First-principles data

- interface of Ge with Hg0.375Zn0.625S on a (110) GaAs substrate: HSE06 + SOC (remark: this method failed a lab check: barrier for electrons) conduction-band edge of Hg0.375Zn0.625S above that of Ge -0.436 eV
- Hg0.625Cd0.375Se0.3125Te0.6875/Cd0.125Mg0.875Te on CdTe(001): HSE06 + SOC conduction-band edge of Cd0.125Mg0.875Te above that of Hg0.625Cd0.375Se0.3125Te0.6875 1.813 eV, valence-band edge of Hg0.625Cd0.375Se0.3125Te0.6875 above that of Cd0.125Mg0.875Te 0.758 eV, calculated bandgap of Hg0.625Cd0.375Se0.3125Te0.6875 0.069 eV, calculated bandgap of Cd0.125Mg0.875Te 2.640 eV